We ran DFT-HSE06 on NaBa3BiO6 (space group R-3c, no. 167) and found that its theoretical band gap is 3.5 eV.